Calculations on a C atom (bonded to 3 H and Si; one of 3 alike) of intact adsorbed trimethyl(pyrrolidino)silane on surface-hydroxylated anatase TiO$_2$(001) (4.7 OH_t/nm²) (adsorbed at a surface density of 0.78 × 10¹⁴ per cm²) with r2SCAN ΔSCF on r2SCAN+rVV10 geometries (remark: its lab check passed, but had no case like this; the real surface's full reconstruction is left out; at best metastable, as a reacted form is lower) yield a binding energy E$_b$ of the carbon 1s level with respect to the vacuum level of the surface without adsorbates (calibrated to one measured line) of 289.37 eV. With r2SCAN ΔSCF on r2SCAN+rVV10 geometries, we obtain for a C atom (bonded to 3 H and C) of intact adsorbed HNEtMe on Ir(111), with a quarter layer of O in fcc hollows (2×2) (coverage 0.98 per nm²) (remark: its lab check passed, but had no case like this; the hole is probably overscreened in this small cell) a binding energy of the C 1s photoemission line (zero at the Fermi level, calibrated using one measured line) of 284.98 eV. With HSE06 ΔSCF on r2SCAN+rVV10 geometries, we obtain for a C atom (in C12H29N3Ta; bonded to N and 3 C) of the adsorbed product of the step O-H* + Ta(NtBu)(NEt2)3 → O-Ta(NtBu)(NEt2)2* + HNEt2 on (001)-oriented monoclinic HfO$_2$ after surface hydroxylation (7.6 × 10¹⁴ OH/cm² in bridging sites) (adsorbed at a surface density of 0.95 × 10¹⁴ per cm²) (remark: its lab check passed, but had no case like this; the product may have lower forms) a binding energy E$_b$ of the carbon 1s level with respect to the vacuum level of the surface without adsorbates (calibrated to one measured line) of 290.69 eV. With PBEsol ΔSCF on r2SCAN+rVV10 geometries, we obtain for a C atom (bonded to H, N and C, and to Zr of the surface) of intact adsorbed pyrrole on hydroxylated monoclinic ZrO2(-111), with 4.5 bridging OH per nm² (coverage 0.75 per nm²) (remark: its lab check passed, but had no case like this) a binding energy E$_b$ of the carbon 1s level with respect to the vacuum level of the surface without adsorbates (calibrated to one measured line) of 289.80 eV. Calculations on a C atom (in C2H5Al; bonded to 3 H and C) of reacted AlEt3 (split into C2H5Al (on Ga and N) and 2 × C2H5 (on Ga)) on bare GaN(10-10) (coverage 1.01 per nm²) with PBEsol ΔSCF on r2SCAN+rVV10 geometries (remark: its lab check passed, but had no case like this; other products may be lower) yield a binding energy E$_b$ of the carbon 1s level with respect to the vacuum level of the surface without adsorbates (calibrated to one measured line) of 290.12 eV. With HSE06 ΔSCF on r2SCAN+rVV10 geometries, we obtain for a C atom (in C4H12NOSi; bonded to N and 3 C) of the adsorbed product of the step O-SiH2(NHtBu)* + OH → O-SiH(NHtBu)(OH)* + H (earlier: SiH2(NHtBu)2 binds at O-H and loses NHtBu as tBuNH2) on hydroxylated α-cristobalite SiO$_2$(101) (single silanols, 4.9 OH/nm²) (adsorbed at a surface density of 0.61 × 10¹⁴ per cm²) (remark: its lab check passed, but had no case like this; the product may have lower forms) a binding energy E$_b$ of the carbon 1s level with respect to the vacuum level of the surface without adsorbates (calibrated to one measured line) of 291.70 eV. With PBEsol ΔSCF on r2SCAN+rVV10 geometries, we obtain for a C atom (in C6H18HfN3; bonded to 3 H and N; C-N 1.47 Å; one of 5 alike) of the adsorbed product of the step Hf(NMe2)4 → Hf(NMe2)3* + NMe2* on bare Ta(110) (coverage 0.81 per nm²) (remark: its lab check passed, but had no case like this; the product may have lower forms) a binding energy of the C 1s photoemission line (zero at the Fermi level, calibrated using one measured line) of 285.59 eV. With r2SCAN ΔSCF on r2SCAN+rVV10 geometries, we obtain for a C atom (in C2H3O2; bonded to 3 H and C) of reacted acetic acid (split into C2H3O2 (on Al) and H (on O)) on pristine α-Al$_2$O$_3$(1-102) (adsorbed at a surface density of 0.82 × 10¹⁴ per cm²) (remark: other products may be lower) a binding energy E$_b$ of the carbon 1s level with respect to the vacuum level of the surface without adsorbates (calibrated to one measured line) of 290.85 eV. With PBEsol ΔSCF on r2SCAN+rVV10 geometries, we obtain for a C atom (in C4H12O4Ti; bonded to 3 H and O; one of 4 alike) of reacted Ti(OMe)4 (turned into C4H12ClO4Ti (with Cl from the slab, on Si)) on dimerized Si(100) (2×1) with a monolayer of Cl, one on each dimer atom (adsorbed at a surface density of 0.85 × 10¹⁴ per cm²) (remark: its lab check passed, but had no case like this; other products may be lower) a binding energy E$_b$ of the carbon 1s level with respect to the vacuum level of the surface without adsorbates (calibrated to one measured line) of 291.76 eV. Calculations on a C atom (bonded to H, O and 2 C) of intact adsorbed iPrOH on (0001) face of wurtzite-structure ZnO after hydroxylation, carrying 5.6 OH bridges per nm² (adsorbed at a surface density of 0.92 × 10¹⁴ per cm²) with HSE06 ΔSCF on r2SCAN+rVV10 geometries (remark: the slab has an unscreened polarization field; the slab's own field lowers the top's lines by roughly 0.2 eV against the substrate's; at best metastable, as a reacted form is lower; a bond of the surface opens) yield a binding energy E$_b$ of the carbon 1s level with respect to the vacuum level of the surface without adsorbates (calibrated to one measured line) of 290.17 eV. With HSE06 ΔSCF on r2SCAN+rVV10 geometries, we obtain for a C atom (bonded to 3 H and Si; C-Si 1.83 Å; one of 2 alike) of intact adsorbed SiMe3Cl on clean β-Si$_3$N$_4$(10-10) surface (adsorbed at a surface density of 0.76 × 10¹⁴ per cm²) (remark: its lab check passed, but had no case like this; at best metastable, as a reacted form is lower) a binding energy E$_b$ of the carbon 1s level with respect to the vacuum level of the surface without adsorbates (calibrated to one measured line) of 290.16 eV. With r2SCAN ΔSCF on r2SCAN+rVV10 geometries, we obtain for a C atom (in CH3In; bonded to 3 H and In) of the adsorbed product of the step O-H* + O-InMe2* → (O)2InMe* + CH4 (earlier: InMe3 binds at O-H and loses Me as CH4) on hydroxylated rutile SnO$_2$(110) with surface densities of 4.7 terminal and 4.7 bridging OH per nm² (adsorbed at a surface density of 0.78 × 10¹⁴ per cm²) (remark: its lab check passed, but had no case like this; the product may have lower forms) a binding energy E$_b$ of the carbon 1s level with respect to the vacuum level of the surface without adsorbates (calibrated to one measured line) of 289.31 eV. Calculations on a C atom (in C9H17N2Zr; bonded to H, 2 C and Zr; one of 5 alike) of the adsorbed product of the step Si-H* + ZrCp(NMe2)3 → Si-Zr(C5H5)(NMe2)2* + HNMe2 on Si$_{0.5}$Ge$_{0.5}$(100)(2×1) surface with one hydrogen atom bonded to each end of every dimer (adsorbed at a surface density of 0.82 × 10¹⁴ per cm²) with HSE06 ΔSCF on r2SCAN+rVV10 geometries (remark: its lab check passed, but had no case like this; one random arrangement of the alloy; the product may have lower forms) yield a binding energy E$_b$ of the carbon 1s level with respect to the vacuum level of the surface without adsorbates (calibrated to one measured line) of 289.74 eV. Calculations on a C atom (bonded to 3 C and Ru; one of 2 alike) of intact adsorbed Ru(EtCp)2 on clean AlN(10-10) surface (adsorbed at a surface density of 0.59 × 10¹⁴ per cm²) with HSE06 ΔSCF on r2SCAN+rVV10 geometries (remark: its lab check passed, but had no case like this; partly dissociated, with a bond stretched by over 18%) yield a binding energy E$_b$ of the carbon 1s level with respect to the vacuum level of the surface without adsorbates (calibrated to one measured line) of 289.59 eV. Calculations on a C atom (bonded to H and 2 C, and to 2 Pd of the surface) of intact adsorbed Ru(EtCp)2 on pristine palladium (111) substrate (adsorbed at a surface density of 0.95 × 10¹⁴ per cm²) with PBEsol ΔSCF on r2SCAN+rVV10 geometries (remark: its lab check passed, but had no case like this; partly dissociated, with a bond stretched by over 18%) yield a binding energy of the C 1s photoemission line (zero at the Fermi level, calibrated using one measured line) of 284.23 eV. With HSE06 ΔSCF on r2SCAN+rVV10 geometries, we obtain for a C atom (in C2H6GaO3; bonded to 3 H and O) of the adsorbed product of the step O-GaMe2* + O3 → O-GaMe(OOOMe)* (earlier: GaMe3 binds at O-H and loses Me as CH4) on hydroxylated β-Ga$_2$O$_3$(010) (5.8 terminal OH/nm², 5.8 bridging OH/nm²) (adsorbed at a surface density of 0.73 × 10¹⁴ per cm²) (remark: its lab check passed, but had no case like this; the product may have lower forms) a binding energy E$_b$ of the carbon 1s level with respect to the vacuum level of the surface without adsorbates (calibrated to one measured line) of 291.22 eV.